Within r2SCAN, the (010) surface of Ru2Si (Pnma) is found to have a work function of 4.81 eV.

Ba$_2$CaP$_2$ (Ibam, no. 72) was studied in r2SCAN+rVV10, where its magnetization M equals 0.00 μB per atom.

Within r2SCAN+rVV10, a phosphorus interstitial ($\mathrm{P_{i}}$) in ordered In$_{0.125}$Ga$_{0.875}$Sb (F-43m, no. 216) is found to have an excess volume of the cell with one added P atom over the pristine cell of 38.9 Å³ and a change in total magnetic moment of the cell on adding one P atom of 0.00 μB.

CoAl$_4$ (Cmmm, no. 65) was studied in r2SCAN, where its average formation energy E$_f$ for a vacancy set equals 1.31 eV.